First-principles data

According to DFT-r2SCAN, the (101) surface plane of Zr8Au [I4/mmm, #139] (11.6 Å film) has a DOS within ~0.2 eV of EF of 1.240 states/eV per atom.

According to DFT-HSE06, a slab cut parallel to the (10-10) plane of BaCa3Pd (about 14 Å thick (on the ordered crystal's own axes), with La for the outermost Ba) has a DOS within ~0.2 eV of EF of 0.877 states/eV per atom.